Simulation summary

tetragonal MnNi₁₄As [No. 123], neutral Ni vacancy (VNi) (site 1 of 5), simulation box of 32 atoms by DFT (PBEsol) → DOS near E_F (about ±0.4 eV) 1.335 states/eV per atom, spin polarisation in the vicinity of the Fermi level -33.03 %, largest single-site spin moment (m_max) 3.001 μB